DFT results

Formula  Space group  Functional  Fe–Rh nearest-neighbor distance [Å]
FeRh₂  #141  r²SCAN  2.64